DFT results

## MoS2 (moly disulfide), isolated sheet, biaxial strain ε_∥ = +3.6%
REBO (force field) results
remark: without LO-TO splitting
maximum zone-center phonon frequency (no LO-TO splitting): 491 cm-1

## FeCo3GeSi3 (R3)
PET-OMat-S (machine-learned potential) results
average volume per atom: 11.3 Å³ per atom

## MoWO6, isolated sheet
PBEsol results
remark: doubtful
electron affinity (EA): 7.53 eV

## Hf2WZrN4 (P-3m1, No. 164), lattice fixed to that of ZrWMo2N4
PBEsol results
N(E) within ~0.2 eV of E_F: 0.402 states/eV per atom